Calculated properties

Compound, Symmetry, Method, net spin moment [μ_B/atom]
ZnNaKP₂O₇, P2₁/c, r2SCAN, 0.0